Simulation summary

| Compound | System | Theory | Remark | Initial-state Zn 1s core-level shift (CLS) from the mean Zn binding energy in the defect-free film [eV] | Initial-state contribution to the Zn 1s binding energy shift, referenced to the same atom with no defect present [eV] |
|---|---|---|---|---|---|
| a-InGaZnO4 (cooling rate 3 K/ps) | Zn atom (bonded to 4 O; 3.79 Å from the defect) at an O vacancy holding one H (charge -1; as H on metal; the missing O was bonded to 1 In, 1 Ga and 2 Zn; nearest metals Ga at 1.7 Å, Zn at 1.9 Å, In at 2.4 Å, Zn at 2.5 Å and Ga at 3.5 Å) | r²SCAN | not checked against measurements; a learned potential made the glass; it may ionize in a larger cell; metals trap two of the electrons, and in HSE06 such forms are almost never as stable as charge +1; without the cell's charged background, about 0.2 eV higher per unit of positive charge; with the core hole its sign may differ | 0.02 | -0.12 |
| In-Zn-O in the amorphous phase (In:Zn at. ratio 1:3) | Zn atom (neighbours O at 1.83, 1.84 and 2.00 Å; nearest metal Zn at 2.94 Å; 2.37 Å from the defect) at an O vacancy (charge +2; the missing O was bonded to 4 Zn; nearest metals Zn at 2.4 Å, Zn at 2.5 Å, Zn at 2.6 Å, Zn at 2.6 Å and Zn at 3.3 Å) | r²SCAN | not checked against measurements; a learned potential made the glass; includes a lasting rearrangement of the glass; without the cell's charged background, about 0.2 eV higher per unit of positive charge; with the core hole its sign may differ | 0.74 | 0.86 |
| Ga-Zn-O in the amorphous phase (Ga:Zn at. ratio 5:1) | Zn atom (bonded to 4 O; 2.46 Å from the defect) at an O vacancy (charge 0; the missing O was bonded to 2 Ga and 1 Zn; nearest metals Ga at 1.6 Å, Ga at 1.8 Å, Zn at 2.5 Å, Ga at 3.0 Å and Ga at 3.3 Å) | r²SCAN | not checked against measurements; a learned potential made the glass; with the core hole its sign may differ | 0.61 | 0.46 |
| non-crystalline In–Ga–Zn oxide with [In]:[Ga]:[Zn] = 1:3:2 | Zn atom (bonded to 5 O; to 4 O without the defect; 3.98 Å from the defect) at an O vacancy (charge +2; the missing O was bonded to 2 In and 1 Zn; nearest metals In at 2.2 Å, In at 2.5 Å, Zn at 2.7 Å, Ga at 3.4 Å and Ga at 3.5 Å) | r²SCAN | not checked against measurements; a learned potential made the glass; includes a lasting rearrangement of the glass; without the cell's charged background, about 0.2 eV higher per unit of positive charge; with the core hole its sign may differ | -0.02 | 0.08 |
| In-Zn-O in the amorphous phase (In:Zn at. ratio 1:1) | Zn atom (bonded to 4 O; 2.47 Å from the defect) at interstitial H (charge +1; as a hydroxyl; nearest metals Zn at 2.3 Å, Zn at 2.5 Å, In at 2.6 Å, Zn at 2.9 Å and In at 2.9 Å) | r²SCAN | not checked against measurements; a learned potential made the glass; without the cell's charged background, about 0.2 eV higher per unit of positive charge; with the core hole its sign may differ | 0.00 | 0.20 |
| non-crystalline In–Ga–Zn oxide with [In]:[Ga]:[Zn] = 3:2:1 | Zn atom (bonded to 5 O; 2.83 Å from the defect) at interstitial H (charge -1; as H on metal; nearest metals In at 1.7 Å, Zn at 2.8 Å, In at 3.1 Å, Ga at 3.2 Å and Ga at 3.2 Å) | r²SCAN | not checked against measurements; a learned potential made the glass; usually not the lowest form at this charge; without the cell's charged background, about 0.2 eV higher per unit of positive charge; with the core hole its sign may differ | -0.43 | -0.07 |
| non-crystalline In–Ga–Zn oxide with [In]:[Ga]:[Zn] = 4:2:3 | Zn atom (bonded to 5 O; 3.08 Å from the defect) at an O vacancy holding one H (charge -1; as H on metal; the missing O was bonded to 2 In and 1 Zn; nearest metals In at 1.7 Å, In at 2.1 Å, Zn at 2.1 Å, In at 3.4 Å and In at 3.5 Å) | r²SCAN | not checked against measurements; a learned potential made the glass; metals trap two of the electrons, and in HSE06 such forms are almost never as stable as charge +1; without the cell's charged background, about 0.2 eV higher per unit of positive charge; with the core hole its sign may differ | -0.56 | 0.30 |
| In-Zn-O in the amorphous phase (In:Zn at. ratio 2:1) | Zn atom (bonded to 4 O; 3.02 Å from the defect) at an O vacancy holding two H (charge 0; as two H on metals; the missing O was bonded to 2 In and 2 Zn; nearest metals In at 2.1 Å, Zn at 2.2 Å, Zn at 2.3 Å, In at 2.3 Å and Zn at 3.3 Å) | r²SCAN | not checked against measurements; a learned potential made the glass; with the core hole its sign may differ | 0.25 | 0.05 |